1. AlBAs2 (R3m): HSE06@PBE computed direct gap Eg,dir 1.199 eV
2. MgCd₅S₃Se₃ (P3m1, no. 156), -1.5% biaxial strain parallel to (0001): LDA computed direct gap Eg,dir 0.535 eV